Calculated properties

When Pt1 Ru3 (#221) (in the unit cell of Fe3Pt) is calculated with PBEsol, the calculated band-gap energy is 0.00 eV.
We ran PBEsol on Ga1 Ir1 Ru1 Ti1 (#216) and found that its calculated band-gap energy is 0.00 eV.
We ran HISS+SOC on Cd1 Mg5 Te6 (#157) and found that its calculated band-gap energy is 3.02 eV.
We ran HSEsol on Cr2Mn3Al (P4/mmm) and found that its calculated band-gap energy is 0.00 eV.
We ran rVV10 on stibnite-type Bi2S3 and found that its calculated band-gap energy is 1.21 eV. Measurements on it find a band gap of 1.3 eV (orthorhombic).
We ran optB88-vdW on Hf1 Mg1 O5 Si1 (#9) and found that its calculated band-gap energy is 4.53 eV.
We ran HSE12s on Ir1 O4 Ru1 (#65) and found that its calculated band-gap energy is 0.00 eV.
When K6 O2 S1 (#162) (under 3 GPa) is calculated with PBEsol, the calculated band-gap energy is 1.11 eV.